Task: estimate the DFT (r2SCAN) result for HgCo(SCN)4 (I-4).
Answer: F<sub>vib</sub>(50 K) 85 meV per atom, F<sub>vib</sub>(100 K) 81 meV per atom, F<sub>vib</sub>(200 K) 65 meV per atom, F<sub>vib</sub>(298 K) 40 meV per atom, F<sub>vib</sub>(600 K) -69 meV per atom and F<sub>vib</sub>(1000 K) -266 meV per atom

Q: What does DFT (r2SCAN) give for CuEuAs (P6<sub>3</sub>/mmc)?
A: The F<sub>vib</sub>(50 K) is 23 meV per atom, the F<sub>vib</sub>(100 K) is 18 meV per atom, the F<sub>vib</sub>(200 K) is -7 meV per atom, the F<sub>vib</sub>(298 K) is -43 meV per atom, the F<sub>vib</sub>(600 K) is -196 meV per atom and the F<sub>vib</sub>(1000 K) is -460 meV per atom.

Q: What does DFT (r2SCAN) give for B20 NiSi (P213)?
A: The F<sub>vib</sub>(50 K) is 44 meV per atom, the F<sub>vib</sub>(100 K) is 42 meV per atom, the F<sub>vib</sub>(200 K) is 30 meV per atom, the F<sub>vib</sub>(298 K) is 8 meV per atom, the F<sub>vib</sub>(600 K) is -100 meV per atom and the F<sub>vib</sub>(1000 K) is -301 meV per atom.

Q: What does DFT (r2SCAN) give for SnCaBa (Pnma)?
A: The F<sub>vib</sub>(50 K) is 17 meV per atom, the F<sub>vib</sub>(100 K) is 10 meV per atom, the F<sub>vib</sub>(200 K) is -21 meV per atom, the F<sub>vib</sub>(298 K) is -63 meV per atom, the F<sub>vib</sub>(600 K) is -236 meV per atom and the F<sub>vib</sub>(1000 K) is -526 meV per atom.